Calculated properties

ZrSeS2(102) surface (space group P2_1/m), terminated by half a layer of S, with half a layer of S, Zr, half a layer of S, Se, Se, half a layer of S and Zr beneath, from the bulk band edges / r2SCAN+rVV10 / conduction band minimum below the vacuum level: 4.5 eV
Ca2Sb2O7 (space group Imma), Ca on Sb's site, site 4d at 0.25 0.25 0.75 / r2SCAN with HSE06 band edges (remark: further charges may be stable) / ε(3−/2−) − Ev: 1.97 eV / Ec − ε(3−/2−): 1.81 eV
BaZn(BO3)F (space group P-6), (11-22) surface, ending in O over O and BaZnBF, from the bulk band edges / hybrid DFT (HSE06) / conduction band minimum below the vacuum level: 1.3 eV
Al2TeSe2 (space group I4_1md), N-on-Te substitution (N_Te), Δμ at the growth limit of lowest defect ΔHf / r2SCAN+rVV10 with HSE06 band edges / defect formation energy at the valence band maximum (q = +1): 4.85 eV / defect formation energy at the valence band maximum (q = 0): 3.85 eV / defect formation energy at the valence band maximum (q = -1): 4.90 eV
VSiF6 (space group R-3), (11-20) surface, ending in F over F and F, from the bulk band edges / r2SCAN+U / ionization potential (IP): 5.9 eV
Cs3LiTi7O16 (space group P1), Ti vacancy, site 1a at 0.2 0.1 0.62 / r2SCAN with HSE06 band edges / no. of unpaired electrons for defect charge +4: 0.00 / no. of unpaired electrons for defect charge +3: 1 / no. of unpaired electrons for defect charge +2: 0.00 / no. of unpaired electrons for defect charge +1: 1 / no. of unpaired electrons for defect charge 0: 0.00 / no. of unpaired electrons for defect charge -1: 1
ordered Hg0.75Cd0.25Te(110) surface (space group Pmn2_1), CdTe-terminated, with HgTe beneath / r2SCAN+rVV10 / vertical relaxation of surface cadmium (negative towards the centre of the slab): -0.73 Å / vertical relaxation of surface tellurium (negative towards the centre of the slab): 0.18 Å
ScxZr1−xSi (x = 0.233) (space group Cmcm), random alloy / DFT (r2SCAN) / mean first-shell distance R for Sc–Si pairs: 2.80 Å / mean first-shell distance R for Zr–Si pairs: 2.80 Å
6H-ZnS / r2SCAN with HSE06 band edges / p-type doping limit above the VBM: -0.33 eV / EC − EF at the n-type dopability limit: 0.18 eV
potassium zinc arsenide (K4ZnAs2) (space group R-3m), As-on-Zn antisite defect (As_Zn) / r2SCAN+rVV10 with HSE06 band edges / ε(0/+) − Ev: 0.38 eV / Ec − ε(0/+): 1.05 eV
NbIr intermetallic (space group Pmma), (001) surface, Nb-terminated, with 2 Ir beneath / DFT (r2SCAN) / vertical relaxation of surface niobium (negative towards the centre of the slab): -0.22 Å
chalcopyrite AgInS2 (space group I-42d), (102) surface, ending in AgInS2 over AgInS2, from the bulk band edges / DFT (r2SCAN) / conduction band minimum below the vacuum level: 5.1 eV
FeNbTe3 (space group P21/m) / hybrid DFT (HSE06) / computed band gap energy Eg of the free-standing monolayer: 0.00 eV
gallium aluminum nitride (GaAl2N3) (space group Cm), Si-on-Ga substitution (Si_Ga), crystallographic site 2a located at 0, 0, 0 / hybrid DFT (HSE06) / ε(0/+) − Ev: 4.63 eV / Ec − ε(0/+): 0.05 eV
Ba2P2TeO9 (space group P-1), K on Ba's site, site 2i at 0.37 0.81 0.42 / r2SCAN with HSE06 band edges (remark: further charges may be stable) / no. of unpaired electrons for defect charge 0: 1 / no. of unpaired electrons for defect charge -1: 0.00
ZrNi4Ag intermetallic (space group F-43m), (110) surface, terminated by 2 Ni, with ZrNi2Ag beneath / DFT (r2SCAN) / electron work function: 4.2 eV